DFT results

monoclinic Sn3Ge6Si (space group #8), substitutional Pb impurity at the Sn site (Pb_{Sn}) (site 1 of 3), 1 out of 9 / DFT (PBEsol) / density of electronic states g(E) within roughly 0.4 eV on either side of the Fermi level: 0.071 states/eV per atom
Pd2AuZn3 (space group P4/mmm), neutral Au-on-Pd antisite, 24-atom cell / r2SCAN-L / density of electronic states g(E) within roughly 0.4 eV on either side of the Fermi level: 0.307 states/eV per atom
rhombohedral Ba2IrCu (space group #160), substitutional Au impurity at the Cu site (Au_{Cu}), 1 out of 7 / r2SCAN meta-GGA / density of electronic states g(E) within roughly 0.4 eV on either side of the Fermi level: 0.649 states/eV per atom
Rh5NiIn6 (space group P2/m) / WC / density of electronic states g(E) within roughly 0.4 eV on either side of the Fermi level: 0.449 states/eV per atom
monoclinic LaY2Ni4Zn2 (space group #12), substitutional Sc impurity at the Y site (Sc_{Y}), 1 out of 8 / mBEEF / density of electronic states g(E) within roughly 0.4 eV on either side of the Fermi level: 0.657 states/eV per atom
cubic Zn4CuNiSe8 (space group #216) / r2SCAN meta-GGA / density of electronic states g(E) within roughly 0.4 eV on either side of the Fermi level: 0.754 states/eV per atom
rhombohedral Y8Si3PTe4 (space group #166) / mBEEF / density of electronic states g(E) within roughly 0.4 eV on either side of the Fermi level: 0.194 states/eV per atom
MoPt2Si3 (space group Pmc21), neutral Pt-on-Si antisite (next to 4 Mo and 2 Pt), 24-atom cell / DFT (PBEsol) / density of electronic states g(E) within roughly 0.4 eV on either side of the Fermi level: 0.356 states/eV per atom
monoclinic ZrVS4 (space group #7) / BLYP / density of electronic states g(E) within roughly 0.4 eV on either side of the Fermi level: 0.299 states/eV per atom / degree of spin polarisation around E_F: 81.73 % / highest spin moment of any atom: 1.197 Bohr magnetons
monoclinic Y6Ga6Se2S (space group #12) / DFT (PBEsol) / density of electronic states g(E) within roughly 0.4 eV on either side of the Fermi level: 0.244 states/eV per atom / energy relative to the composition-weighted average of Y2Ga2Se and Y2Ga2S in their R-3m forms: 2.478 meV atom⁻¹
hexagonal Ca6NiAs2 (space group #189), neutral Ni-on-As antisite (Ni_{As}), 27 atoms/cell / optB88-vdW / density of electronic states g(E) within roughly 0.4 eV on either side of the Fermi level: 0.540 states/eV per atom
Y2Pd5Cu5 (space group Pmmm) / HSE06 hybrid DFT / density of electronic states g(E) within roughly 0.4 eV on either side of the Fermi level: 0.255 states/eV per atom
rock-salt InSe (space group Fm-3m), Na substituting for In, 1 in 16 / r2SCAN+SOC / density of electronic states g(E) within roughly 0.4 eV on either side of the Fermi level: 0.395 states/eV per atom
rhombohedral MgNi4Ga3 (space group #166), substitutional Si impurity at the Ga site (Si_{Ga}) (8-fold site), 1 out of 12 / r2SCAN meta-GGA / density of electronic states g(E) within roughly 0.4 eV on either side of the Fermi level: 0.441 states/eV per atom
monoclinic PtPd3Te8 (space group #12), substitutional P impurity at the Te site (P_{Te}) (site 2 of 3), 1 out of 24 / HSE06 hybrid DFT / density of electronic states g(E) within roughly 0.4 eV on either side of the Fermi level: 0.341 states/eV per atom
hexagonal Hf6CuGa2 (space group #189), neutral vacant Ga site (Va_{Ga}), 27 atoms/cell / HSE06 hybrid DFT / density of electronic states g(E) within roughly 0.4 eV on either side of the Fermi level: 0.643 states/eV per atom
tetragonal TiPt6In (space group #123), neutral N interstitial defect (N_{i}), 32 atoms/cell / vdW-DF2 / density of electronic states g(E) within roughly 0.4 eV on either side of the Fermi level: 0.508 states/eV per atom
delta-AuSn, substitutional Y impurity at the Au site (Y_{Au}), 1 out of 16 / r2SCAN+SOC / density of electronic states g(E) within roughly 0.4 eV on either side of the Fermi level: 0.372 states/eV per atom
tetragonal Cs2TcCl4I2 (space group #139) / r2SCAN meta-GGA / density of electronic states g(E) within roughly 0.4 eV on either side of the Fermi level: 0.881 states/eV per atom
LaMn2BSi2 (space group P4/mmm) / HISS / density of electronic states g(E) within roughly 0.4 eV on either side of the Fermi level: 0.210 states/eV per atom / degree of spin polarisation around E_F: 49.75 % / highest spin moment of any atom: 1.543 Bohr magnetons
PdAl (space group P213), Sn substituting for Pd, 1 in 32 / r2SCAN+rVV10 / density of electronic states g(E) within roughly 0.4 eV on either side of the Fermi level: 0.154 states/eV per atom
luzonite Cu3AsS4 / AM05 (remark: doubtful: the average over energy may be far from the value at the Fermi level itself, and can even change the other way) / density of electronic states g(E) within roughly 0.4 eV on either side of the Fermi level: 0.228 states/eV per atom
cubic In3S4 (space group #227) / DFT (PBEsol) / density of electronic states g(E) within roughly 0.4 eV on either side of the Fermi level: 0.327 states/eV per atom
cubic CuAl2O4 (space group #227), substitutional Ir impurity at the Al site (Ir_{Al}), 6.25% Ir doping / r2SCAN meta-GGA (remark: doubtful: the cells may differ in a second way, such as a distortion that only some of them made, so their differences needn't come from the stated change) / density of electronic states g(E) within roughly 0.4 eV on either side of the Fermi level: 0.347 states/eV per atom